DFT results

| Formula | Space group | Functional | Result |
|---|---|---|---|
| InAuMg | P-62m | r2SCAN | nearest neighbours (Mg–Au) 2.76 Å; nearest neighbours (Au–In) 2.92 Å |
| ZnAgMg | P-6m2 | r2SCAN | nearest neighbours (Ag–Zn) 2.60 Å; nearest neighbours (Mg–Mg) 2.95 Å |
| Ru4AmBi3O14 | R-3m | r2SCAN | nearest neighbours (Ru–O) 1.99 Å; nearest neighbours (Am–O) 2.21 Å; nearest neighbours (Bi–O) 2.24 Å |
| Ca8As5Br | I-4 | r²SCAN+rVV10 | nearest neighbours (Ca–As) 2.89 Å; nearest neighbours (Ca–Br) 3.07 Å |
| Ti2Si | P-62m | r2SCAN | nearest neighbours (Ti–Si) 2.48 Å |
| Fe2TlNaI8 | C2/m | r²SCAN+U+rVV10 | nearest neighbours (Fe–I) 2.54 Å; nearest neighbours (Na–I) 3.12 Å; nearest neighbours (Tl–I) 3.45 Å |
| VCr2Tl3Se6 | C2/m | r2SCAN | nearest neighbours (Cr–Se) 2.58 Å; nearest neighbours (V–Se) 2.59 Å; nearest neighbours (Tl–Se) 3.23 Å |
| CrAg3O6 | Cmc21 | r2SCAN | nearest neighbours (Cr–O) 1.64 Å; nearest neighbours (Ag–O) 2.01 Å |